Computed values

Formula	Space group	System	Method	Result
Be4TeO7	F-43m	mobile holes (h⁺)	r2SCAN + SOC	Seebeck coefficient at 900 K (doping 1e+18 per cm³) 853 μV/K; Seebeck coefficient at 900 K (doping 1e+19 per cm³) 655 μV/K; Seebeck coefficient at 900 K (doping 1e+20 per cm³) 457 μV/K; Seebeck coefficient at 900 K (doping 1e+21 per cm³) 259 μV/K
Zn2Si2SbAs3	C2	holes	HSE06 + SOC	Seebeck coefficient at 900 K (doping 1e+18 per cm³) 618 μV/K; Seebeck coefficient at 900 K (doping 1e+19 per cm³) 422 μV/K; Seebeck coefficient at 900 K (doping 1e+20 per cm³) 240 μV/K; Seebeck coefficient at 900 K (doping 1e+21 per cm³) 110 μV/K
SrGeTeO6	P312	n-type carriers	HSE06 + SOC	Seebeck coefficient at 900 K (doping 1e+18 per cm³) -542 μV/K; Seebeck coefficient at 900 K (doping 1e+19 per cm³) -345 μV/K; Seebeck coefficient at 900 K (doping 1e+20 per cm³) -163 μV/K
bismuth oxysulphide	Pnnm	mobile holes (h⁺)	HSE06 + SOC	Seebeck coefficient at 900 K (doping 1e+18 per cm³) 787 μV/K; Seebeck coefficient at 900 K (doping 1e+19 per cm³) 598 μV/K; Seebeck coefficient at 900 K (doping 1e+20 per cm³) 402 μV/K; Seebeck coefficient at 900 K (doping 1e+21 per cm³) 224 μV/K